First-principles data

Compound, System, Functional, Remark, Oxygen-17 quadrupolar coupling C_Q [MHz]
InGaZnO4 in a low-density amorphous state at 5.24 g/cm³, "O atom (bonded to 2 In, 1 Ga and 1 Zn; 3.17 Å from the defect) (the higher in coupling of 2 such) at an O vacancy (charge +2; the missing O was bonded to 2 Ga and 1 Zn; nearest metals Zn at 2.3 Å, Ga at 2.5 Å, Ga at 2.7 Å, In at 3.3 Å and Ga at 3.8 Å)", HSE06 on r2SCAN geometries, such values missed their lab check; a learned potential made the glass; includes a lasting rearrangement of the glass, 2.21